DFT results

Compound  Space group  Case  Functional  Shear modulus (Hill average) [GPa]  Young's modulus (Hill average) [GPa]  Elastic constant C11 [GPa]  Elastic constant C12 [GPa]  Elastic constant C13 [GPa]  Elastic constant C33 [GPa]
Zn3CdO4  P3m1  -  PET-OMAD-S (machine-learned potential)  31.06  86.27  167.2  105.7  102.0  214.6
ZnCdS2  P3m1  in the unit cell of CdZnSe2  MACE-MPA-0 (machine-learned potential)  18.25  44.05  48.81  16.92  7.07  66.24